{"formula": "RuHOF3 + H → RuOF3 + H2 reaction with all species adsorbed on Ru(0001)", "xc": "harmonic transition-state theory on RPBE//rev-vdW-DF2", "remark": "further bonds break past the saddle", "log10 of the forward rate coefficient in s⁻¹ per surface site at 200 °C, for unit coverages of the reactants": 5.5, "log10 of the forward rate coefficient in s⁻¹ per surface site at 300 °C, for unit coverages of the reactants": 7.1, "log10 of the forward rate coefficient in s⁻¹ per surface site at 400 °C, for unit coverages of the reactants": 8.2, "base-10 logarithm of the per-site reverse rate constant in s⁻¹ at 300 °C and unit coverages": 7.4}